First-principles data

* LiBeF3 (space group Cc): r2SCAN+rVV10 net magnetic moment 0.00 μB per atom
* CsCl-type LaCd (space group Pm-3m): GGA-PBEsol net magnetic moment 0.00 μB per atom
* antimony monoiodide (SbI) (space group Pnma): vdW-DF-cx net magnetic moment 0.00 μB per atom
* NaGeNS (space group Pmn21): r2SCAN+rVV10 net magnetic moment 0.00 μB per atom
* Fe8Zr3Mg (space group P-4m2): r²SCAN net magnetic moment 1.19 μB per atom
* Mg2Cu (space group Fddd): r²SCAN net magnetic moment 0.00 μB per atom
* Fe3Ru4Ge (space group Im-3m): r²SCAN net magnetic moment 0.00 μB per atom
* PdNaRbP2 (space group Cmcm): r²SCAN net magnetic moment 0.00 μB per atom
* La4Sb3 (space group I4/mmm): GGA-PBEsol net magnetic moment 0.00 μB per atom
* LaCa5Li15F28 (space group P4mm): r²SCAN net magnetic moment 0.00 μB per atom
* GaSr3Na3As4 (space group P63mc): r²SCAN net magnetic moment 0.00 μB per atom
* NaRbTe (space group P4/nmm): HSE06+D3 net magnetic moment 0.00 μB per atom
* ZnRh3 (space group I4/mmm): r²SCAN net magnetic moment 0.00 μB per atom
* K2ZnTe2O6 (space group R-3m): r²SCAN net magnetic moment 0.00 μB per atom
* PbMg3Se (space group P-4m2): r2SCAN+rVV10 net magnetic moment 0.00 μB per atom
* BeBaSiO4 (space group R3): r²SCAN net magnetic moment 0.00 μB per atom
* TlInO4H4 (space group C2): GGA-PBEsol net magnetic moment 0.00 μB per atom
* SnCa2S3 (space group P-3m1): HSE net magnetic moment 0.00 μB per atom
* SnGe2Te3 (space group P3m1): r2SCAN+rVV10 net magnetic moment 0.00 μB per atom
* SnRbF3 (space group Pmmn): r²SCAN net magnetic moment 0.00 μB per atom
* Zn2SbI (space group I-42d): r2SCAN+rVV10 net magnetic moment 0.00 μB per atom
* PbBrF (space group P-6m2): r²SCAN net magnetic moment 0.00 μB per atom
* Y2CrO6 (space group C2/c): r²SCAN net magnetic moment 0.00 μB per atom
* ReLiN2 (space group P63/mmc): r2SCAN+rVV10 net magnetic moment 0.00 μB per atom
* Be2TaN3 (space group P-3m1): r²SCAN net magnetic moment 0.00 μB per atom
* CaBaO2 (space group R-3m): r2SCAN+rVV10 net magnetic moment 0.00 μB per atom
* TaI3F6 (space group P1): r2SCAN+D4 net magnetic moment 0.00 μB per atom
* Ir5Sc2SiB2 (space group P4/mbm): r²SCAN net magnetic moment 0.00 μB per atom
* NbTi2N3 (space group Immm): r²SCAN net magnetic moment 0.00 μB per atom
* Ba4LiB3N6 (space group Im-3m): r²SCAN net magnetic moment 0.00 μB per atom
* lithium molybdate (Li2MoO4) (space group Pmn21): r2SCAN+rVV10 net magnetic moment 0.00 μB per atom
* BeYRbF6 (space group P21/m): r²SCAN net magnetic moment 0.00 μB per atom